First-principles data

r²SCAN predicts that an O atom (bonded to 2 In and 2 Zn; 2.86 Å from the defect) at an O vacancy (charge 0; the missing O was bonded to 2 In and 2 Zn; nearest metals In at 1.4 Å, Zn at 1.7 Å, In at 2.6 Å, Zn at 2.7 Å and Zn at 3.0 Å) in amorphous ternary oxide containing indium and zinc in a mole ratio of 1 to 1 (remark: not checked against measurements; a learned potential made the glass; it may ionize in a larger cell; with the core hole its sign may differ) has an initial-state O 1s binding-energy shift (relative to its element's mean in the defect-free film) of 0.22 eV and an initial-state O 1s binding-energy shift (relative to the same atom without the defect) of 0.10 eV. r²SCAN predicts that an O atom (bonded to 1 In, 1 Ga and 1 Zn; 3.19 Å from the defect) at an O vacancy holding one H (charge -1; as H on metal; the missing O was bonded to 2 In and 2 Ga; nearest metals Ga at 1.6 Å, Ga at 1.7 Å, In at 2.5 Å, In at 2.9 Å and In at 3.5 Å) in a-In–Ga–Zn–O with cation ratio In:Ga:Zn = 3:2:1 (remark: not checked against measurements; a learned potential made the glass; metals trap two of the electrons, and in HSE06 such forms are almost never as stable as charge +1; includes a lasting rearrangement of the glass; without the cell's charged background, about 0.2 eV higher per unit of positive charge; with the core hole its sign may differ) has an initial-state O 1s binding-energy shift (relative to its element's mean in the defect-free film) of -0.51 eV and an initial-state O 1s binding-energy shift (relative to the same atom without the defect) of -0.30 eV. r²SCAN gives an O atom (bonded to 1 In, 1 Ga and 1 Zn; 3.35 Å from the defect) at an O vacancy (charge 0; the missing O was bonded to 1 In, 1 Ga and 2 Zn; nearest metals Ga at 1.6 Å, Zn at 1.7 Å, In at 2.1 Å, Zn at 2.6 Å and Ga at 3.3 Å) in a-In–Ga–Zn–O with cation ratio In:Ga:Zn = 1:1:4 (remark: not checked against measurements; a learned potential made the glass; with the core hole its sign may differ) an initial-state O 1s binding-energy shift (relative to its element's mean in the defect-free film) of -0.27 eV and an initial-state O 1s binding-energy shift (relative to the same atom without the defect) of -0.01 eV. r²SCAN predicts that an O atom (bonded to 2 Ga and 2 Zn; 3.57 Å from the defect) at an O vacancy holding two H (charge +2; as one H on metal and a hydroxyl; the missing O was bonded to 2 Ga and 1 Zn; nearest metals Ga at 1.5 Å, Zn at 2.4 Å, Ga at 2.5 Å, Zn at 3.1 Å and Zn at 3.3 Å) in amorphous ternary oxide containing gallium and zinc in a mole ratio of 1 to 1 (remark: not checked against measurements; a learned potential made the glass; without the cell's charged background, about 0.2 eV higher per unit of positive charge; with the core hole its sign may differ) has an initial-state O 1s binding-energy shift (relative to its element's mean in the defect-free film) of 0.41 eV and an initial-state O 1s binding-energy shift (relative to the same atom without the defect) of 0.05 eV. r²SCAN predicts that an O atom (bonded to 3 Ga; 2.70 Å from the defect) at an O vacancy (charge 0; the missing O was bonded to 3 Ga; nearest metals Ga at 1.4 Å, Ga at 1.7 Å, Ga at 2.3 Å, Ga at 3.0 Å and Ga at 3.6 Å) in a-Ga$_{2}$O$_{3}$ (remark: not checked against measurements; a learned potential made the glass; with the core hole its sign may differ) has an initial-state O 1s binding-energy shift (relative to its element's mean in the defect-free film) of 0.65 eV and an initial-state O 1s binding-energy shift (relative to the same atom without the defect) of 0.33 eV. r²SCAN gives an O atom (bonded to 2 In, 1 Ga and 1 Zn; to 1 In, 1 Ga and 1 Zn without the defect; 3.53 Å from the defect) at interstitial H (charge -1; as a hydroxyl; nearest metals Zn at 2.4 Å, Ga at 2.6 Å, In at 2.7 Å, In at 2.8 Å and Ga at 3.0 Å) in amorphous In-Ga-Zn oxide (In:Ga:Zn = 2:3:1) (remark: not checked against measurements; a learned potential made the glass; it may ionize in a larger cell; metals trap two of the electrons, and in HSE06 such forms are almost never as stable as charge +1; without the cell's charged background, about 0.2 eV higher per unit of positive charge; with the core hole its sign may differ) an initial-state O 1s binding-energy shift (relative to its element's mean in the defect-free film) of -0.03 eV and an initial-state O 1s binding-energy shift (relative to the same atom without the defect) of -0.02 eV. r²SCAN gives an O atom (bonded to 1 Ga and 2 Zn; 2.75 Å from the defect) at an O vacancy (charge +2; the missing O was bonded to 4 Zn; nearest metals Zn at 2.3 Å, Zn at 2.4 Å, Zn at 2.6 Å, Zn at 3.3 Å and Zn at 3.4 Å) in amorphous ternary oxide containing gallium and zinc in a mole ratio of 1 to 5 (remark: not checked against measurements; a learned potential made the glass; without the cell's charged background, about 0.2 eV higher per unit of positive charge; with the core hole its sign may differ) an initial-state O 1s binding-energy shift (relative to its element's mean in the defect-free film) of -0.12 eV and an initial-state O 1s binding-energy shift (relative to the same atom without the defect) of 0.22 eV. r²SCAN gives an O atom (of a hydroxyl; neighbours Zn at 1.91 Å (which has 4 O), In at 2.30 Å (6 O); H at 0.976 Å; 0.98 Å from the defect) at interstitial H (charge +1; as a hydroxyl; nearest metals Zn at 2.4 Å, In at 2.6 Å, In at 2.8 Å, In at 2.9 Å and In at 3.0 Å) in amorphous ternary oxide containing indium and zinc in a mole ratio of 2 to 1 (remark: not checked against measurements; a learned potential made the glass; the structure isn't a minimum in HSE06; without the cell's charged background, about 0.2 eV higher per unit of positive charge; with the core hole its sign may differ) an initial-state O 1s binding-energy shift (relative to its element's mean in the defect-free film) of 0.39 eV and an initial-state O 1s binding-energy shift (relative to the same atom without the defect) of 0.69 eV. r²SCAN gives an O atom (bonded to 4 In; 3.23 Å from the defect) at an O vacancy (charge +2; the missing O was bonded to 3 In and 1 Ga; nearest metals In at 2.2 Å, In at 2.3 Å, In at 2.5 Å, Ga at 2.6 Å and Ga at 3.1 Å) in a-In–Ga–Zn–O with cation ratio In:Ga:Zn = 2:1:3 (remark: not checked against measurements; a learned potential made the glass; without the cell's charged background, about 0.2 eV higher per unit of positive charge; with the core hole its sign may differ) an initial-state O 1s binding-energy shift (relative to its element's mean in the defect-free film) of 0.15 eV and an initial-state O 1s binding-energy shift (relative to the same atom without the defect) of -0.09 eV. r²SCAN predicts that an O atom (bonded to 2 In and 2 Zn; 2.85 Å from the defect) at interstitial H (charge -1; as H on metal; nearest metals In at 1.9 Å, In at 1.9 Å, In at 3.2 Å, In at 3.2 Å and In at 3.5 Å) in amorphous In-Zn oxide (In:Zn = 5:1) (remark: not checked against measurements; a learned potential made the glass; usually not the lowest form at this charge; includes a lasting rearrangement of the glass; without the cell's charged background, about 0.2 eV higher per unit of positive charge; with the core hole its sign may differ) has an initial-state O 1s binding-energy shift (relative to its element's mean in the defect-free film) of -0.19 eV and an initial-state O 1s binding-energy shift (relative to the same atom without the defect) of 0.11 eV. r²SCAN gives an O atom (bonded to 4 In; 2.96 Å from the defect) at interstitial H (charge -1; as H on metal; nearest metals In at 1.9 Å, In at 2.0 Å, In at 2.8 Å, In at 3.0 Å and In at 3.3 Å) in amorphous In2O3 (remark: not checked against measurements; a learned potential made the glass; usually not the lowest form at this charge; without the cell's charged background, about 0.2 eV higher per unit of positive charge; with the core hole its sign may differ) an initial-state O 1s binding-energy shift (relative to its element's mean in the defect-free film) of 0.06 eV and an initial-state O 1s binding-energy shift (relative to the same atom without the defect) of 0.13 eV. r²SCAN gives an O atom (bonded to 1 In, 1 Ga and 1 Zn; 2.62 Å from the defect) at an O vacancy with one H 4.1 Å away (charge -1; as H on metal; the missing O was bonded to 2 Ga and 1 Zn; the metals nearest to the vacant site are In at 2.0 Å, In at 2.1 Å, In at 2.4 Å, Ga at 2.8 Å and Ga at 3.5 Å) in a-InGaZnO$_{4}$ (remark: not checked against measurements; a learned potential made the glass; it may ionize in a larger cell; metals trap two of the electrons, and in HSE06 such forms are almost never as stable as charge +1; without the cell's charged background, about 0.2 eV higher per unit of positive charge; with the core hole its sign may differ) an initial-state O 1s binding-energy shift (relative to its element's mean in the defect-free film) of -0.29 eV and an initial-state O 1s binding-energy shift (relative to the same atom without the defect) of -0.40 eV. r²SCAN gives an O atom (bonded to 2 In and 1 Ga; 3.37 Å from the defect) at an O vacancy with one H 3.9 Å away (charge -1; as H on metal; the missing O was bonded to 2 Ga and 1 Zn; the metals nearest to the vacant site are Ga at 1.3 Å, Ga at 2.1 Å, In at 2.1 Å, Ga at 3.3 Å and Ga at 3.4 Å) in a-In–Ga–Zn–O with cation ratio In:Ga:Zn = 1:2:1 (remark: not checked against measurements; a learned potential made the glass; metals trap two of the electrons, and in HSE06 such forms are almost never as stable as charge +1; without the cell's charged background, about 0.2 eV higher per unit of positive charge; with the core hole its sign may differ) an initial-state O 1s binding-energy shift (relative to its element's mean in the defect-free film) of -0.76 eV and an initial-state O 1s binding-energy shift (relative to the same atom without the defect) of -0.01 eV. r²SCAN predicts that an O atom (bonded to 3 Ga; 2.39 Å from the defect) at an O vacancy holding two H (charge 0; as two H on metals; the missing O was bonded to 3 Ga; nearest metals Ga at 1.7 Å, Ga at 1.9 Å, Ga at 2.1 Å, Zn at 2.9 Å and Ga at 3.0 Å) in amorphous ternary oxide containing gallium and zinc in a mole ratio of 5 to 1 (remark: not checked against measurements; a learned potential made the glass; with the core hole its sign may differ) has an initial-state O 1s binding-energy shift (relative to its element's mean in the defect-free film) of -0.32 eV and an initial-state O 1s binding-energy shift (relative to the same atom without the defect) of 0.17 eV. r²SCAN predicts that an O atom (bonded to 1 In and 3 Zn; 3.06 Å from the defect) at an O vacancy with one H 4.2 Å away (charge -1; as H on metal; the missing O was bonded to 2 In and 2 Zn; the metals nearest to the vacant site are In at 1.6 Å, Zn at 2.0 Å, Zn at 2.5 Å, In at 3.1 Å and Zn at 3.3 Å) in amorphous In-Zn oxide (In:Zn = 1:2) (remark: not checked against measurements; a learned potential made the glass; it may ionize in a larger cell; metals trap two of the electrons, and in HSE06 such forms are almost never as stable as charge +1; without the cell's charged background, about 0.2 eV higher per unit of positive charge; with the core hole its sign may differ) has an initial-state O 1s binding-energy shift (relative to its element's mean in the defect-free film) of 0.01 eV and an initial-state O 1s binding-energy shift (relative to the same atom without the defect) of -0.05 eV. r²SCAN predicts that an O atom (bonded to 1 Ga and 2 Zn; 2.55 Å from the defect) at an O vacancy holding one H (charge -1; as H on metal; the missing O was bonded to 3 Ga; nearest metals Ga at 1.5 Å, Ga at 1.9 Å, Ga at 2.0 Å, Zn at 2.5 Å and Zn at 3.4 Å) in amorphous ternary oxide containing gallium and zinc in a mole ratio of 1 to 2 (remark: not checked against measurements; a learned potential made the glass; it may ionize in a larger cell; metals trap two of the electrons, and in HSE06 such forms are almost never as stable as charge +1; without the cell's charged background, about 0.2 eV higher per unit of positive charge; with the core hole its sign may differ) has an initial-state O 1s binding-energy shift (relative to its element's mean in the defect-free film) of -0.70 eV and an initial-state O 1s binding-energy shift (relative to the same atom without the defect) of -0.20 eV. r²SCAN predicts that an O atom (bonded to 3 In; to 3 In and 1 Zn without the defect; 3.51 Å from the defect) at interstitial H (charge +1; as a hydroxyl; nearest metals In at 2.6 Å, In at 2.7 Å, In at 2.8 Å, In at 2.9 Å and Ga at 3.1 Å) in a-In–Ga–Zn–O with cation ratio In:Ga:Zn = 4:2:3 (remark: not checked against measurements; a learned potential made the glass; without the cell's charged background, about 0.2 eV higher per unit of positive charge; with the core hole its sign may differ) has an initial-state O 1s binding-energy shift (relative to its element's mean in the defect-free film) of 0.16 eV and an initial-state O 1s binding-energy shift (relative to the same atom without the defect) of -0.17 eV. r²SCAN predicts that an O atom (bonded to 3 In; 3.40 Å from the defect) at an O vacancy (charge 0; the missing O was bonded to 4 In; nearest metals In at 1.7 Å, In at 2.0 Å, In at 2.5 Å, In at 2.9 Å and Zn at 3.7 Å) in a-In–Ga–Zn–O with cation ratio In:Ga:Zn = 10:1:1 (remark: not checked against measurements; a learned potential made the glass; with the core hole its sign may differ) has an initial-state O 1s binding-energy shift (relative to its element's mean in the defect-free film) of -0.23 eV and an initial-state O 1s binding-energy shift (relative to the same atom without the defect) of -0.06 eV. r²SCAN predicts that an O atom (neighbours Zn at 1.89 Å (which has 4 O), Zn at 1.96 Å (4 O), Zn at 2.07 Å (5 O), In at 2.24 Å (6 O); 3.65 Å from the defect) at an O vacancy holding one H (charge -1; as H on metal; the missing O was bonded to 2 In and 2 Zn; nearest metals Zn at 1.8 Å, In at 2.3 Å, In at 2.4 Å, Zn at 2.7 Å and Zn at 3.6 Å) in amorphous ternary oxide containing indium and zinc in a mole ratio of 1 to 5 (remark: not checked against measurements; a learned potential made the glass; it may ionize in a larger cell; metals trap two of the electrons, and in HSE06 such forms are almost never as stable as charge +1; without the cell's charged background, about 0.2 eV higher per unit of positive charge; with the core hole its sign may differ) has an initial-state O 1s binding-energy shift (relative to its element's mean in the defect-free film) of -0.55 eV and an initial-state O 1s binding-energy shift (relative to the same atom without the defect) of -0.56 eV. r²SCAN predicts that an O atom (bonded to 3 In and 1 Ga; to 3 In without the defect; 3.74 Å from the defect) at an O vacancy holding one H (charge +1; as H on metal; the missing O was bonded to 2 In and 2 Ga; nearest metals In at 1.9 Å, Ga at 2.0 Å, In at 2.1 Å, Ga at 2.9 Å and Ga at 3.6 Å) in amorphous ternary oxide containing indium and gallium in a mole ratio of 2 to 1 (remark: not checked against measurements; a learned potential made the glass; includes a lasting rearrangement of the glass; without the cell's charged background, about 0.2 eV higher per unit of positive charge; with the core hole its sign may differ) has an initial-state O 1s binding-energy shift (relative to its element's mean in the defect-free film) of -0.57 eV and an initial-state O 1s binding-energy shift (relative to the same atom without the defect) of -0.34 eV. r²SCAN gives an O atom (bonded to 2 In and 1 Zn; 3.19 Å from the defect) at two interstitial H from a split H2 (charge 0; as one H on metal and a hydroxyl; the metals nearest to either H are Zn at 1.7 Å, Zn at 1.8 Å, In at 2.7 Å, Zn at 2.7 Å and Zn at 2.7 Å) in a-In–Ga–Zn–O with cation ratio In:Ga:Zn = 5:1:6 (remark: not checked against measurements; a learned potential made the glass; with the core hole its sign may differ) an initial-state O 1s binding-energy shift (relative to its element's mean in the defect-free film) of -0.20 eV and an initial-state O 1s binding-energy shift (relative to the same atom without the defect) of 0.10 eV. r²SCAN gives an O atom (bonded to 2 In and 1 Ga; 2.96 Å from the defect) at interstitial H (charge -1; as H on metal; nearest metals Ga at 1.7 Å, In at 2.3 Å, Ga at 2.9 Å, Ga at 3.2 Å and In at 3.3 Å) in amorphous In-Ga oxide (In:Ga = 3:1) (remark: not checked against measurements; a learned potential made the glass; usually not the lowest form at this charge; without the cell's charged background, about 0.2 eV higher per unit of positive charge; with the core hole its sign may differ) an initial-state O 1s binding-energy shift (relative to its element's mean in the defect-free film) of -0.15 eV and an initial-state O 1s binding-energy shift (relative to the same atom without the defect) of -0.05 eV. r²SCAN gives an O atom (bonded to 2 Ga and 1 Zn; 2.69 Å from the defect) at an O vacancy (charge +2; the missing O was bonded to 1 In, 1 Ga and 1 Zn; nearest metals Ga at 2.4 Å, Zn at 2.6 Å, In at 2.6 Å, Ga at 2.8 Å and Ga at 2.9 Å) in a-In–Ga–Zn–O with cation ratio In:Ga:Zn = 1:4:1 (remark: not checked against measurements; a learned potential made the glass; without the cell's charged background, about 0.2 eV higher per unit of positive charge; with the core hole its sign may differ) an initial-state O 1s binding-energy shift (relative to its element's mean in the defect-free film) of -0.10 eV and an initial-state O 1s binding-energy shift (relative to the same atom without the defect) of 0.55 eV. r²SCAN predicts that an O atom (bonded to 2 In and 2 Zn; 2.81 Å from the defect) at an O vacancy holding one H (charge +1; as H on metal; the missing O was bonded to 3 In and 1 Zn; nearest metals In at 2.2 Å, In at 2.5 Å, Zn at 2.5 Å, In at 2.5 Å and In at 3.0 Å) in a-In–Ga–Zn–O with cation ratio In:Ga:Zn = 1:3:6 (remark: not checked against measurements; a learned potential made the glass; without the cell's charged background, about 0.2 eV higher per unit of positive charge; with the core hole its sign may differ) has an initial-state O 1s binding-energy shift (relative to its element's mean in the defect-free film) of -0.30 eV and an initial-state O 1s binding-energy shift (relative to the same atom without the defect) of 0.23 eV.